First-principles data

formula, space group, functional, result
Cs4Au3As, Pmm2, r2SCAN meta-GGA, mean Bader effective charge QB of Cs 0.74 e; mean Bader effective charge QB of Au -0.71 e; mean Bader effective charge QB of As -0.81 e
orthorhombic BaLaCoO₄, P2₁2₁2₁, r2SCAN+U, mean Bader effective charge QB of Ba 1.56 e; mean Bader effective charge QB of La 2.14 e; mean Bader effective charge QB of Co 1.55 e; mean Bader effective charge QB of O -1.31 e
TbRu2CP, Cmcm, r2SCAN meta-GGA, mean Bader effective charge QB of Tb 1.74 e; mean Bader effective charge QB of Ru 0.01 e; mean Bader effective charge QB of C -1.15 e; mean Bader effective charge QB of P -0.60 e
tetragonal Ti₃TaIr₂, P4/mmm, r2SCAN meta-GGA, mean Bader effective charge QB of Ti 1.34 e; mean Bader effective charge QB of Ta -0.69 e; mean Bader effective charge QB of Ir -1.66 e
orthorhombic Gd₂RhAu, Amm2, r2SCAN meta-GGA, mean Bader effective charge QB of Gd 1.49 e; mean Bader effective charge QB of Rh -1.47 e; mean Bader effective charge QB of Au -1.51 e
trigonal RbMgMoCl₆, P312, r2SCAN+U+rVV10, mean Bader effective charge QB of Rb 0.89 e; mean Bader effective charge QB of Mg 1.74 e; mean Bader effective charge QB of Mo 1.76 e; mean Bader effective charge QB of Cl -0.73 e
tetragonal Ba₂Ag₃AuIn₄, P4̄m2, r2SCAN meta-GGA, mean Bader effective charge QB of Ba 1.30 e; mean Bader effective charge QB of Ag -0.63 e; mean Bader effective charge QB of Au -0.98 e; mean Bader effective charge QB of In 0.06 e
orthorhombic La₅CoSb₂, Pbam, r2SCAN+rVV10, mean Bader effective charge QB of La 1.07 e; mean Bader effective charge QB of Co -1.81 e; mean Bader effective charge QB of Sb -1.77 e
tetragonal Rb₂NbI₅Br, I4mm, r2SCAN+rVV10, mean Bader effective charge QB of Rb 0.86 e; mean Bader effective charge QB of Nb 1.72 e; mean Bader effective charge QB of I -0.57 e; mean Bader effective charge QB of Br -0.57 e
monoclinic Mg₆CuIn₃, P2₁/m, r2SCAN meta-GGA, mean Bader effective charge QB of Mg 1.32 e; mean Bader effective charge QB of Cu -2.65 e; mean Bader effective charge QB of In -1.76 e
monoclinic CaAuAl, P2₁/m, r2SCAN meta-GGA, mean Bader effective charge QB of Ca 1.38 e; mean Bader effective charge QB of Au -2.49 e; mean Bader effective charge QB of Al 1.11 e
double perovskite Sr₂GdNbO₆, -, r2SCAN meta-GGA, mean Bader effective charge QB of Sr 1.62 e; mean Bader effective charge QB of Gd 2.12 e; mean Bader effective charge QB of Nb 2.87 e; mean Bader effective charge QB of O -1.37 e
Cu3Ag, P4/nmm, r2SCAN meta-GGA, mean Bader effective charge QB of Cu 0.03 e; mean Bader effective charge QB of Ag -0.09 e
Ga2SnBi2, I4/mmm, r2SCAN+rVV10, mean Bader effective charge QB of Ga -0.02 e; mean Bader effective charge QB of Sn 0.09 e; mean Bader effective charge QB of Bi -0.03 e
orthorhombic La₃Fe₂Ga₉, Immm, r2SCAN meta-GGA, mean Bader effective charge QB of La 1.36 e; mean Bader effective charge QB of Fe -0.06 e; mean Bader effective charge QB of Ga -0.44 e
cubic Pd₃VTe₄, P4̄3m, r2SCAN+rVV10, mean Bader effective charge QB of Pd -0.29 e; mean Bader effective charge QB of V 1.16 e; mean Bader effective charge QB of Te -0.07 e
tetragonal KCu₄S₃, P4/mmm, r2SCAN meta-GGA, mean Bader effective charge QB of K 0.83 e; mean Bader effective charge QB of Cu 0.51 e; mean Bader effective charge QB of S -0.96 e
tetragonal LaNi₂Cu₄, I4/mmm, r2SCAN meta-GGA, mean Bader effective charge QB of La 1.39 e; mean Bader effective charge QB of Ni -0.21 e; mean Bader effective charge QB of Cu -0.25 e
tetragonal Mg₂Ni₃IrSi₄, P4̄m2, r2SCAN meta-GGA, mean Bader effective charge QB of Mg 1.66 e; mean Bader effective charge QB of Ni -0.86 e; mean Bader effective charge QB of Ir -2.11 e; mean Bader effective charge QB of Si 0.35 e
tetragonal Ca₂Au₃, P4/mbm, r2SCAN meta-GGA, mean Bader effective charge QB of Ca 1.44 e; mean Bader effective charge QB of Au -0.96 e
hexagonal Co₅Zn, P6̄2m, r2SCAN meta-GGA, mean Bader effective charge QB of Co -0.02 e; mean Bader effective charge QB of Zn 0.09 e
Cs3Sr2UTe6, C2/m, r2SCAN+rVV10, mean Bader effective charge QB of Cs 0.76 e; mean Bader effective charge QB of Sr 1.48 e; mean Bader effective charge QB of U 1.81 e; mean Bader effective charge QB of Te -1.17 e
triclinic C₂H₈Li₂N₁₀O₃, P1̄, r2SCAN+rVV10, mean Bader effective charge QB of Li 0.90 e; mean Bader effective charge QB of C 1.57 e; mean Bader effective charge QB of O -1.30 e; mean Bader effective charge QB of N -0.57 e; mean Bader effective charge QB of H 0.58 e
orthorhombic Cu₄Ge₃SiO₁₂, Pmm2, r2SCAN+U+rVV10, mean Bader effective charge QB of Cu 1.27 e; mean Bader effective charge QB of Ge 2.47 e; mean Bader effective charge QB of Si 3.31 e; mean Bader effective charge QB of O -1.32 e